Q: What does r2SCAN meta-GGA give for Sc3NiIr2Sn3 (P-62m)?
A: The Ni quadrupolar coupling constant C_Q (absolute value) is 17.8 MHz, the highest nuclear quadrupole resonance frequency of nickel is 8.92 MHz, the EFG V_zz (Sn) is 12.5 ×10²¹ V/m² and the asymmetry parameter of the electric field gradient at Sn is 0.67.

Q: What does r2SCAN meta-GGA give for SrNiPd2In4 (R-3m)?
A: The Pd quadrupolar coupling constant C_Q (absolute value) is 3.31 MHz and the highest nuclear quadrupole resonance frequency of palladium is 0.992 MHz.